HSE06 hybrid DFT gives O vacancy with added F near the amorphous ZrO$_2$/amorphous Al$_2$O$_3$ interface (within non-crystalline Al$_2$O$_3$, 5.2 Å from interface no. 1) (remark: one site in one model; shallow levels aren't counted; a nearby site is lower; a lower state of another sort isn't counted) a thermodynamically stable charge state with E$_F$ at the valence band maximum of amorphous ZrO$_2$ of 3 e and a stable charge state at the CBM of amorphous ZrO$_2$ of 1 e.